Computed values

formula; case; theory; remark; result
bare W(110); "reaction [C4H10O3P]H* + Hf(NEtMe)4 → [C4H10O3P]Hf(NEtMe)3* + HNEtMe (Hf(NEtMe)4 = tetrakis(ethylmethylamido)hafnium) at a full inhibitor layer of butylphosphonic acid (bound by BuPO3H2 → PC4H10O3* + ½ H2; 5.4 per nm²), 1.48 nm² cell"; rev-vdW-DF2//r²SCAN+rVV10; "not checked against measurements; from a constrained structure, not a true saddle"; "ΔETS (vs. separated reactants) 5.63 eV; activation barrier from the adsorbed state 6.25 eV"
SiO2 (amorphous); reaction Si-O + HF → Si-F + H-O of one molecule with one Si-O bond, at one 1.62 Å bond picked for a low transition state, with the attacked Si bonded to 4 O, and the leaving O to 2 Si at an angle of 128° to the bond; rev-vdW-DF2 on r²SCAN+rVV10 geometries; "barely checked against measurements; a learned potential made the glass; probably about 0.2 eV too low, to judge by coupled cluster on molecules; the highest of 2 saddles"; "energy of the transition state with respect to the separated reactants (free molecule and glass) 0.46 eV; ΔE‡ relative to the molecule's lowest minimum beside the bond 0.81 eV"
amorphous Al2O3 with 7.2 OH per nm²; reaction O-H* + HfCp2Me2 → O-Hf(C5H5)2Me* + CH4 (HfCp2Me2 = bis(cyclopentadienyl)dimethylhafnium), 1.11 nm² cell; HSE06-D3(BJ)//r²SCAN+rVV10; "r2SCAN+rVV10 missed its lab check on barriers; one patch of a glass that a learned potential made; the slab has a lower form"; ΔETS (vs. separated reactants) -0.78 eV
Si40O40N18C10H14 model of amorphous SiOCN with 11 at.% hydrogen; reaction Si-C + H2 → Si-H + H-C of one molecule with one Si-C bond, mean over 3 typical bonds; r²SCAN on r²SCAN+rVV10 geometries; "barely checked against measurements; the glass is a bond-switching model; probably about 0.2 eV too low, to judge by coupled cluster on molecules"; "energy of the transition state with respect to the separated reactants (free molecule and glass) 3.14 eV; ΔE‡ relative to the molecule's lowest minimum beside the bond 2.54 eV"